First-principles data

rev-vdW-DF2 run on single-layer GaSe covered by an antiparallel MgBr₂ monolayer in the AbbA BaC arrangement, stacking written from the bottom layer up, anion sites capitalized, lattice mismatch fully accommodated by strain (remark: not checked against measurements) finished: vacuum-aligned VBM (upper-side vacuum) = -5.851 eV, CBM energy referenced to the top-surface vacuum level = -4.086 eV
rev-vdW-DF2 run on heterostructure of monolayer GaSe on polar monolayer CuBiP₂Se₆, commensurate √3×√3/1×1 stack, 30° relative rotation, matching strain applied to the polar layer, its dipole moment directed towards GaSe, which faces its copper side (remark: not checked against measurements) finished: vacuum-aligned VBM (upper-side vacuum) = -5.681 eV, CBM energy referenced to the top-surface vacuum level = -4.536 eV